{"formula": "the reaction cyclo[C(CH(CH3)2)CHCHC(CH2)CHCH]* + O* → cyclo[C(C(CH3)2)CHCHC(CH2)CHCH]* + OH* on Ru(0001)", "xc": "r2SCAN+rVV10//rev-vdW-DF2", "remark": "the same calculation in rev-vdW-DF2 missed its lab check", "transition-state energy relative to the separately adsorbed reactants [eV]": 1.78}
{"formula": "the reaction CH3CHO* + O* → CH3CO* + OH* on Mo(110)", "xc": "r2SCAN+rVV10//rev-vdW-DF2", "remark": "the same calculation in rev-vdW-DF2 missed its lab check; a lower path, on which other bonds change too, may exist", "transition-state energy relative to the separately adsorbed reactants [eV]": 1.57}